optPBE-vdW run on CrB-type YGe, (100)-oriented surface, 8.5 Å film (remark: doubtful: it includes the strain energy of another functional's geometry) finished: surface energy per unit area = 1.60 J m⁻²
GGA-PBEsol run on BiMnO₄ (space group No. 141), (110)-oriented surface, 5.1 Å film finished: surface energy per unit area = 0.43 J m⁻²